First-principles data

Q: What does harmonic transition-state theory on r²SCAN+rVV10//rev-vdW-DF2 give for the P2(a) → 2 P(a) step on a Mo3Si(110) slab with Si termination (remark: the same calculation in rev-vdW-DF2 missed its lab check on barriers)?
A: The log₁₀(k_−1/s⁻¹), reverse step, per site with θ = 1 for each reacting adsorbate, T = 300 °C is 7.2.

Q: What does TASK give for an O vacancy with added 2 H near the interface of amorphous HfO2 on amorphous InGa3Zn2O8 (2.5 Å into the amorphous InGa3Zn2O8 from interface 1) (remark: one site in one model; one charge is only metastable; the glass itself may hold the carrier; includes a wider rearrangement of the stack; the same calculation in HSE06 missed its lab check)?
A: The (+2/0) charge transition level above the VBM of amorphous InGa3Zn2O8 is 3.08 eV.

Q: What does rev-vdW-DF2 give for Al(N(CH3)2)(Me-amd) adsorbed on Al-terminated RuAl(100) (Me-amd: N,N'-dimethylacetamidinate)?
A: The shortest Al_ads–Al_surf distance is 2.62 Å, the smallest bond length between Al of the adsorbate and Ru of the surface is 2.71 Å, the smallest bond length between N of the adsorbate and Al of the surface is 1.97 Å, the smallest bond length between C of the adsorbate and Al of the surface is 2.14 Å, the longest intra-adsorbate Al-N bond length is 1.94 Å and the longest intra-adsorbate C-N bond length is 1.55 Å.

Q: What does r²SCAN+rVV10 give for the etch step (*N)2(*NH)Si(OH) + HF(g) → (*N)2(*NH)SiF + H2O(g) (HF replacing OH, with a neighbouring group of the surface as the proton's relay) on β-Si3N4(0001) with 6.0 OH and 6.0 NH per nm² (1.50 nm² cell) (remark: the saddle covers only a later part of the step; the surface is metastable, as it has a lower form)?
A: The zero-point vibrational energy (ZPVE) correction to the barrier height from the adsorbed state is 0.01 eV and the vibrational zero-point correction to the saddle-point energy relative to the infinitely separated reactants is 0.09 eV.

Q: What does PBE0-D3(BJ) give for the gas-phase reaction NbF4(NMe2) → NbF4 + NMe2?
A: The R(Nb-N_LG) in the reactant, LG = leaving group is 1.910 Å, the total Wiberg-Mayer bond order to the leaving ligand is 1.16, the relaxed bond stiffness (inverse compliance) of the bond being cleaved is 392 N/m, the net charge on the dissociating ligand in the undissociated reactant from Bader analysis is -0.31 e and the electronic dissociation energy to frozen fragments is 390 kJ mol⁻¹.

Task: estimate the r²SCAN+rVV10 result for SiH4 adsorbed on α-cristobalite SiO2(101) with 2.4 OSiMe3 and 2.4 OH per nm² (coverage 0.61 per nm², intact) (remark: one of several forms of this termination).
Answer: adsorbate net charge from Bader analysis 0.02 e and adsorption-induced vacuum level shift 0.06 eV

Q: What does a collision-limit estimate on r²SCAN-D4//PBE0-D3(BJ) give for the gas-phase reaction Nb(NtBu)(OtBu)3 → Nb(NtBu)(OtBu)2 + OtBu (remark: not checked against measurements)?
A: The log10 k_∞ (s⁻¹), upper bound, 200 °C is -27.2, the log10 k_∞ (s⁻¹), upper bound, 300 °C is -18.7 and the log10 k_∞ (s⁻¹), upper bound, 400 °C is -12.7.

Q: What does r2SCAN give for an O atom (bonded to 1 In and 2 Zn; 3.00 Å from the defect) at an O vacancy holding one H (charge +1; as H on metal; the missing O was bonded to 2 Ga and 1 Zn; nearest metals Ga at 1.8 Å, Zn at 2.0 Å, Ga at 2.7 Å, Zn at 3.1 Å and Zn at 3.6 Å) in amorphous InGaZnO4 of low density (5.24 g/cm³) (remark: not checked against measurements; a learned potential made the glass; without the cell's charged background, about 0.2 eV higher per unit of positive charge; with the core hole its sign may differ)?
A: The O 1s binding energy shift in the initial-state approximation, relative to the O mean in the pristine film is 0.18 eV and the O 1s BE shift (initial state only, same atom, defective minus pristine) is 0.21 eV.